Simulation summary

Task: estimate the r2SCAN+rVV10 result for the (100) facet of germanium dioxide (GeO2) (Pnma, no. 62) (film 9.7 angstroms in thickness) (remark: doubtful: it includes the strain energy of another functional's geometry).
Answer: surface energy 1.37 J/m2

Q: What does rMS-RPBEl give for Al2GaB2As5(11-20) (R3m, no. 160) (film 7.5 angstroms in thickness)?
A: The conduction band minimum below the vacuum level is 4.10 eV.

Task: estimate the OFR2 result for a (100)-oriented film of Au3Pd8 (approximately 8 Å thick, {510} in cubic notation, with platinum replacing the outermost palladium).
Answer: average DOS within approximately ±0.2 eV of the Fermi level 1.496 states/eV per atom

Q: What does GGA-PBEsol give for a sheet of HfTiS2Se2?
A: The work function is 5.41 eV.

Task: estimate the TASK result for a Va_In⁰ center (site 2 of 3) in AlInN2 (Cm, no. 8) (32-atom supercell).
Answer: net μ_spin per cell 3 μ_B and maximum site-projected spin moment 0.601 μ_B

Task: estimate the HSEsol result for S substituting for Br (next to 1 Ca and 2 Pb) in a sheet of Ca2PbBr6 (1 in 18).
Answer: ionization potential (IP) 7.23 eV

Task: estimate the HSE result for Be2MgS3(010) (Cc, no. 9) (film 5.5 angstroms in thickness).
Answer: calculated lowest direct band-gap energy E_dir 3.938 eV

Task: estimate the r2SCAN+rVV10 result for a Va_P⁰ center in NiSiP2 (P-4m2, no. 115) (32-atom cell, chemical potentials of the pure elements).
Answer: energy of formation 3.07 eV